First-principles data

Task: estimate the TASK result for an O vacancy near the interface of amorphous Al2O3 on amorphous SiO2 (3.2 Å into the amorphous Al2O3 from interface 2, at a site bonded to 3 Al) (remark: one site in one model; the glass itself may hold the carrier; the same calculation in HSE06 missed its lab check).
Answer: defect level (0/-1) above EV of a-Al₂O₃ 5.42 eV